{"formula": "Ir1 Re1 Si2", "sg": "Fm-3m, #225", "case": "H at an interstitial site (Hᵢ)", "xc": "DFT (r2SCAN)", "volume change on inserting one H atom [Å^3]": 4.5, "net spin moment change of the simulation cell after inserting one hydrogen atom [μB]": 0.00}